First-principles data

Crystal, Symmetry, Case, Method, Remark, Result
orthorhombic CrCl2, Cmc21, -, rVV10, not the ground state, net moment 1.3 μB per atom
triclinic C3H7PO2, P-1, -, HSE06+D3, -, longest distance from H to its first shell of neighbours 1.410 Å
hexagonal CaAuAs, P-6m2, "+2.4% uniaxial strain along [1-100], other dimensions held", DFT-r2SCAN, -, mean distance to the nearest neighbour 2.784 Å; shortest distance from Au to its first shell of neighbours 2.545 Å; longest distance from Au to its first shell of neighbours 2.551 Å
monoclinic Mg8Si3GeO16, Pm, -, DFT-HSE06, -, calculated band gap 6.3 eV
monoclinic Pb7SnS6Se2, P2/m, +1.5% biaxial strain in the (100) plane, MACE-MPA-0 (machine-learned potential), -, volume 28 Å³ per atom
monoclinic SrTi3O7, P21/m, +1% uniaxial strain along [100], evGW0@r²SCAN, -, calculated band gap 4.8 eV
monoclinic C4H2N2Te4, P21/c, at 4.5 GPa, rVV10, -, lattice constant a 4.635 Å; lattice constant b 12.37 Å; lattice constant c 6.920 Å; density 5.115 g/cm³; mean distance to the nearest neighbour 1.508 Å; mean distance from the Te site to its first shell of neighbours 2.122 Å
tetragonal Nb9AsO25, P4/n, -1.5% uniaxial strain along [110], r²SCAN+rVV10, -, calculated band gap 2.7 eV
Hf4GaSe8, F-43m, -, DFT-PBEsol, -, energy of formation -1.2 eV per atom
tetragonal Fe5Ga, P4/mmm, -, DFT-HSE06, -, calculated band gap 0.0 eV
trigonal Ba2MgS3, P-3m1, -, DD-r²SCANH, -, calculated smallest direct gap 3.939 eV
orthorhombic TaW7, Cmmm, -, EAM (force field), -, lowest optical phonon at the zone centre (negative if imaginary) 118.8 cm⁻¹